Calculations on Zr substituting for Ti (site 2 of 4) in Ti7CuAl6 (P2/m) (1 in 14) with r2SCAN meta-GGA yield a substitution energy E_sub of 0.1 eV.

With SevenNet-0 (machine-learned potential), we obtain for a Cu_Ag center in Y₂Pd₅Ag (I4/mmm) (1 in every 4 substituted) a substitution energy E_sub of 0.0 eV.